GGA-PBE predicts that HfO2 in Pca21 (+2% uniaxial strain along [100]) has a longest distance from Hf to its first shell of neighbours of 2.334 Å and a mean transverse strain of -0.376 %.
GGA-PBEsol predicts that YLuSi<sub>2</sub>O<sub>7</sub> in C2/m, no. 12 (under biaxial strain of -1.5% in the (100) plane) has an electron effective mass of 0.48 electron masses.
GGA-PBE predicts that Mg<sub>3</sub>Bi in Pm-3m, no. 221 has an elastic constant C44 of 17.10 GPa, a Poisson's ratio (Hill average) of 0.350, a longitudinal speed of sound in a polycrystal of 3.481 km/s, a transverse speed of sound in a polycrystal of 1.672 km/s and an elastic Debye temperature of 192.8 K.
SevenNet-0 (machine-learned potential) gives La2Ge in P63/mmc an elastic constant C11 of 48.85 GPa, an elastic constant C12 of 56.23 GPa, an elastic constant C13 of 40.58 GPa, an elastic constant C33 of 62.53 GPa and an elastic constant C44 of 6.36 GPa.
GGA-PBEsol predicts that PtNiAgCu<sub>5</sub> in Pmm2, no. 25 (uniaxial strain ε = +1.5% along [001]) has a volume of 12.4 Å³ per atom.
GGA-PBE predicts that WC-type VN has a lowest optical phonon at the zone centre (negative if imaginary) of 544.9 cm⁻¹.
rSCAN predicts that Hf3Ti2O10 in I4/mmm (remark: doubtful) has a hole mass (harmonic mean over directions) of 0.657 m_e.
RPBE gives K<sub>4</sub>ZnP<sub>2</sub> in C222<sub>1</sub>, no. 20 ((001) in-plane biaxial strain of +4.5%, no out-of-plane cell relaxation) (remark: doubtful) a hole mass (harmonic mean over directions) of 1.511 m_e.
DFT-LDA gives a two-dimensional structure of BiSbSe<sub>3</sub> (remark: doubtful) an ionization energy of 5.73 eV.
Measurements on unstrained Sb2Se3 (Pnma) find a smallest direct gap of 1.22 eV. HSE06@PBE predicts that orthorhombic Sb2Se3 in Pnma (+2% biaxial strain in the (100) plane) has a computed smallest direct gap of 1.498 eV.
r²SCAN predicts that RbK7Mn2O6 in C2/m has a magnetic moment of 0.00 μB per atom.
GGA-PBEsol gives Zn3SSeTe in Imm2 a volume of 23.1 Å³ per atom.
GLLB-SC predicts that YAl<sub>4</sub>BN<sub>6</sub> in P3m1, no. 156 has an electron effective mass of 0.47 electron masses.
GGA-PBEsol gives AlGa2P2As in I-4m2 an elastic constant C13 of 58.30 GPa, an elastic constant C33 of 122.4 GPa and an elastic constant C44 of 60.14 GPa.
GGA-PBEsol predicts that 4H-SiC in P6<sub>3</sub>mc, no. 186 (under biaxial strain of +3% in the (0001) plane) has a strain normal to the (0001) plane of -0.587 %.
optB86b-vdW predicts that Mn<sub>2</sub>Co in Fmmm, no. 69 has a volume of 10.7 Å³ per atom.
rev-vdW-DF2 gives PCl<sub>3</sub> in R-3, no. 148 (at p = 1 GPa) a volume of 26.1 Å³ per atom.
Experimentally, unstrained HfTiO4 (Pbcn) has a density of 7.21 g/cm³. GGA-PBE gives HfTiO4 in C2/m (+1% biaxial strain in the (010) plane) a lattice constant a of 11.10 Å, a lattice constant b of 3.926 Å, a lattice constant c of 7.800 Å, a density of 6.056 g/cm³, a mean distance to the nearest neighbour of 1.964 Å and a shortest distance from O to its first shell of neighbours of 1.887 Å.
GGA-PBE predicts that RbYMo<sub>2</sub>O<sub>6</sub> in P4/mmm, no. 123 has a density of 6.098 g/cm³, a mean distance to the nearest neighbour of 2.139 Å, a lattice constant a of 4.003 Å, a lattice constant c of 7.858 Å and a mean distance from the Mo site to its 6 nearest neighbours of 1.998 Å.
MACE-MPA-0 (machine-learned potential) predicts that BaGa<sub>2</sub>Al<sub>2</sub> in Imm2, no. 44 has a formation energy of -0.35 eV per atom.
GGA-PBEsol predicts that CsPbBr<sub>2</sub>Cl in P4/mmm, no. 123 ((100) in-plane biaxial strain of +1.6%, no out-of-plane cell relaxation) has an electron effective mass of 0.21 electron masses.
HSE06@PBE predicts that ordered CaMo<sub>0.5</sub>W<sub>0.5</sub>O<sub>4</sub> in I-4, no. 82 has a computed smallest direct gap of 5.436 eV.
WC predicts that a two-dimensional structure of ZrSSe (isotropic in-plane strain of +1.6%) has a hole mass (harmonic mean over directions) of 0.201 m_e, an energy relative to the unstrained cell of 4.713 meV/atom and a mean in-plane stress, positive in tension of 1.325 N/m.
PBE+D3 predicts that ordered In<sub>0.5</sub>Al<sub>0.5</sub>As<sub>0.5</sub>Sb<sub>0.5</sub> in R3m, no. 160 has a volume of 29.3 Å³ per atom.
PBE+D3(BJ) predicts that ScIn2P2As in P-6m2 has a volume of 27.0 Å³ per atom.
r2SCAN+rVV10 gives 1T-HfSe<sub>2</sub> in P-3m1, no. 164 (+1.5% shear, axes [11-20] and [0001]) a lowest optical phonon at the zone centre (negative if imaginary) of 105.0 cm⁻¹.
GGA-PBEsol gives ordered Na<sub>0.25</sub>Rb<sub>0.75</sub>H in Pmmm, no. 47 (atomic ordering with Pmmm symmetry) a computed band gap of 2.22 eV.
rev-vdW-DF2 gives Sc<sub>2</sub>Ge<sub>2</sub>Te<sub>5</sub> in P-3m1, no. 164 (ordered P-3m1 structure with 0% unlike-atom pairs) a volume of 27.6 Å³ per atom.
HSE06@PBE gives a two-dimensional structure of ordered MoSe<sub>0.5</sub>S<sub>1.5</sub> (isotropic in-plane strain of -0.8%) an electron affinity of 3.63 eV.
GGA-PBEsol gives In<sub>2</sub>Pb in Fm-3m, no. 225 a density of 7.613 g/cm³, a mean distance to the nearest neighbour of 3.139 Å, a lattice constant a of 7.250 Å and a mean distance from the In site to its 4 nearest neighbours of 3.139 Å.
GGA-PBEsol predicts that RuCoNiAl in F-43m, no. 216 has a lattice constant a of 5.745 Å, a density of 8.608 g/cm³ and a mean distance to the nearest neighbour of 2.487 Å.
r²SCAN predicts that PtZnSeTe in P4/mmm, no. 123 (uniaxial strain ε = +1.2% along [110]) has a volume of 20.5 Å³ per atom.